According to r2SCAN meta-GGA, Sc6GeC2S3 [C2/m] has an elastic stiffness constant C44 of 96.2 GPa, an elastic stiffness constant C55 of 76.9 GPa, an elastic stiffness constant C66 of 71.4 GPa, an elastic stiffness constant C15 of 5.2 GPa, an elastic stiffness constant C25 of -0.4 GPa and an elastic stiffness constant C35 of -1.2 GPa.
According to r2SCAN+rVV10, Ti4OTe9I4 [C2/c] has an E_form of -0.9 eV per atom.